Within PET-OMat-S (machine-learned potential), LiSrAl2InP4 (P-42m) is found to have a V/N of 24.0 Å³/atom.

Hf3NbS8 (P2/m) was studied in DFT-PBEsol, where its density of states within about 0.4 eV of the Fermi energy equals 0.240 states/eV per atom.

Within DFT-PBEsol, a nanosheet of W2S3Se (Cm) (1 ML) is found to have a hole effective mass (harmonic mean over directions) of 0.447 m_0.

The neutral H_i defect in K4PtGeF12 (P-3m1) (36-atom supercell, elemental reference states) was studied in SevenNet-0+D3(BJ) (machine-learned potential), where its energy of formation equals -0.61 eV.

Within DFT-r2SCAN, the (1 0 0) LaFeSi surface (P4/nmm) (thickness t = 10.1 Å) (remark: doubtful) is found to have a density of states within about 0.2 eV of the Fermi energy of 0.986 states/eV per atom.

Li2PNO6 (R32) was studied in DFT-PBE, where its E_form equals -1.49 eV atom⁻¹.

Within DFT-PBEsol, the P_As defect in ThCr2Si2-type BaNi2As2 (25% P substitution) is found to have a cell length a of 4.050 Å, a c of 11.57 Å, an average nearest-neighbor distance at the 4-coordinate dopant site of 2.204 Å and a relative change in volume per atom of -1.782 %.

Within DFT-PBE, Sn substituting for As (next to 4 Ga) in InGa3As2Sb2 (P3m1) (under +1.6% of biaxial strain in the (0001) plane, 12.5% Sn) is found to have a cell length a of 4.360 Å, a c of 14.27 Å, an average nearest-neighbor distance at the 4-coordinate dopant site of 2.666 Å and a relative change in volume per atom of 0.817 %.